harmonic transition-state theory on RPBE//rev-vdW-DF2 gives the reaction Ta(CH3)2* → Ta(CH2)(CH3)* + H* on Si-terminated TaSi2(10-12) (remark: the barrier may be too low, as DFT didn't follow the whole path) a log10 of the forward rate coefficient in s⁻¹ at 200 °C of 5.7, a log10 of the forward rate coefficient in s⁻¹ at 300 °C of 7.0, a log10 of the forward rate coefficient in s⁻¹ at 400 °C of 8.0 and a lg(k_rev/s⁻¹) at 300 °C, site-normalised, unit coverages of 4.0.

harmonic transition-state theory on optB88-vdW//rev-vdW-DF2 gives the surface reaction CH2NH2_ads → CH2_ads + NH2_ads over Cu(111) (remark: the same calculation in rev-vdW-DF2 missed its lab check on barriers) a log10 of the forward rate coefficient in s⁻¹ at 200 °C of -1.1, a log10 of the forward rate coefficient in s⁻¹ at 300 °C of 1.4, a log10 of the forward rate coefficient in s⁻¹ at 400 °C of 3.1 and a lg(k_rev/s⁻¹) at 300 °C, site-normalised, unit coverages of 5.3.

harmonic transition-state theory on optB88-vdW//rev-vdW-DF2 predicts that the surface reaction CHCHCCCHO_ads → CCCHO_ads + C2H2_ads over Mo(321) (remark: the same calculation in rev-vdW-DF2 missed its lab check on barriers) has a log10 of the forward rate coefficient in s⁻¹ at 200 °C of 6.8, a log10 of the forward rate coefficient in s⁻¹ at 300 °C of 7.9, a log10 of the forward rate coefficient in s⁻¹ at 400 °C of 8.7 and a lg(k_rev/s⁻¹) at 300 °C, site-normalised, unit coverages of 1.3.

harmonic transition-state theory on optB88-vdW//rev-vdW-DF2 predicts that the reaction Ta(NH3)Br3* → Ta(NH3)Br2* + Br* on N-terminated ε-TaN(10-11) (remark: the same calculation in rev-vdW-DF2 missed its lab check on barriers) has a log10 of the forward rate coefficient in s⁻¹ at 200 °C of 11.4, a log10 of the forward rate coefficient in s⁻¹ at 300 °C of 11.7, a log10 of the forward rate coefficient in s⁻¹ at 400 °C of 11.9 and a lg(k_rev/s⁻¹) at 300 °C, site-normalised, unit coverages of 6.9.

harmonic transition-state theory on RPBE//rev-vdW-DF2 gives the reaction TiF2* + H* → TiF* + HF* on Si/Ti-terminated Ti5Si3(0001) (remark: its magnetic state may differ from rev-vdW-DF2's; the program warned about an electronic state) a log₁₀(k_1/s⁻¹), forward step, per site with θ = 1 for each adsorbed reactant, T = 200 °C of -17.3, a log₁₀(k_1/s⁻¹), forward step, per site with θ = 1 for each adsorbed reactant, T = 300 °C of -11.8, a log₁₀(k_1/s⁻¹), forward step, per site with θ = 1 for each adsorbed reactant, T = 400 °C of -8.0 and a lg(k_rev/s⁻¹) at 300 °C, site-normalised, unit coverages of 12.5.

harmonic transition-state theory on RPBE//rev-vdW-DF2 predicts that Al(CH3CH(CH2)CH3)2* + TaBr5* → Al(CH3CH(CH2)CH3)2Br* + TaBr4* on the Al-terminated Al3Ta(110) surface (remark: a lower minimum lies just before the saddle) has a log₁₀(k_1/s⁻¹), forward step, per site with θ = 1 for each adsorbed reactant, T = 200 °C of 9.7, a log₁₀(k_1/s⁻¹), forward step, per site with θ = 1 for each adsorbed reactant, T = 300 °C of 10.1 and a log₁₀(k_1/s⁻¹), forward step, per site with θ = 1 for each adsorbed reactant, T = 400 °C of 10.3.

harmonic transition-state theory on RPBE//rev-vdW-DF2 predicts that the reaction CH2CHCH2* + O* → CH2CHCH* + OH* on the Rh(211) surface has a log₁₀(k_1/s⁻¹), forward step, per site with θ = 1 for each adsorbed reactant, T = 200 °C of -8.0, a log₁₀(k_1/s⁻¹), forward step, per site with θ = 1 for each adsorbed reactant, T = 300 °C of -4.4, a log₁₀(k_1/s⁻¹), forward step, per site with θ = 1 for each adsorbed reactant, T = 400 °C of -2.0 and a lg(k_rev/s⁻¹) at 300 °C, site-normalised, unit coverages of -0.4.

harmonic transition-state theory on rev-vdW-DF2 gives cleavage of hydrogen from surface-bound HN(CH3)2, with N(CH3)2 and H both staying adsorbed, on C54-TiSi2(111) terminated by silicon (remark: this method missed its lab check on barriers) a log10 of the forward rate coefficient in s⁻¹ at 200 °C of 5.1, a log10 of the forward rate coefficient in s⁻¹ at 300 °C of 6.4, a log10 of the forward rate coefficient in s⁻¹ at 400 °C of 7.3, a lg(k_rev/s⁻¹) at 300 °C, site-normalised, unit coverages of 4.2 and a common logarithm of the reaction probability per molecule striking the surface from the gas at 300 °C of -2.5.

harmonic transition-state theory on rev-vdW-DF2 predicts that the reaction CHCH2OH* + O* → CCH2OH* + OH* on the Ru(0001) surface (remark: this method missed its lab check on barriers) has a log₁₀(k_1/s⁻¹), forward step, per site with θ = 1 for each adsorbed reactant, T = 200 °C of -1.3, a log₁₀(k_1/s⁻¹), forward step, per site with θ = 1 for each adsorbed reactant, T = 300 °C of 1.3, a log₁₀(k_1/s⁻¹), forward step, per site with θ = 1 for each adsorbed reactant, T = 400 °C of 3.1 and a lg(k_rev/s⁻¹) at 300 °C, site-normalised, unit coverages of 3.1.

harmonic transition-state theory on r2SCAN+rVV10//rev-vdW-DF2 predicts that the reaction NH2* + O* → NH* + OH* on Mo/N-terminated β-Mo2N(001) (remark: the same calculation in rev-vdW-DF2 missed its lab check on barriers) has a log₁₀(k_1/s⁻¹), forward step, per site with θ = 1 for each adsorbed reactant, T = 200 °C of 2.9, a log₁₀(k_1/s⁻¹), forward step, per site with θ = 1 for each adsorbed reactant, T = 300 °C of 4.6, a log₁₀(k_1/s⁻¹), forward step, per site with θ = 1 for each adsorbed reactant, T = 400 °C of 5.9 and a lg(k_rev/s⁻¹) at 300 °C, site-normalised, unit coverages of 5.6.

harmonic transition-state theory on RPBE//rev-vdW-DF2 predicts that the reaction HCHO* → CH2* + O* on Al-terminated γ-TiAl(110) (remark: a structure isn't fully relaxed; may include the slab's own magnetism) has a log10 of the forward rate coefficient in s⁻¹ at 200 °C of 8.3, a log10 of the forward rate coefficient in s⁻¹ at 300 °C of 9.2, a log10 of the forward rate coefficient in s⁻¹ at 400 °C of 9.9, a lg(k_rev/s⁻¹) at 300 °C, site-normalised, unit coverages of -5.9 and a common logarithm of the reaction probability per molecule striking the surface from the gas at 300 °C of 0.0.

harmonic transition-state theory on optB88-vdW//rev-vdW-DF2 predicts that the reaction cyclo[C(CH2CH3)(SiH)CHCHCHCH]* → cyclo[C(CH2CH3)(Si)CHCHCHCH]* + H* on Ru/Si-terminated CsCl-type RuSi(110) (remark: the same calculation in rev-vdW-DF2 missed its lab check on barriers) has a log10 of the forward rate coefficient in s⁻¹ at 200 °C of 7.1, a log10 of the forward rate coefficient in s⁻¹ at 300 °C of 8.2, a log10 of the forward rate coefficient in s⁻¹ at 400 °C of 9.0 and a lg(k_rev/s⁻¹) at 300 °C, site-normalised, unit coverages of 10.4.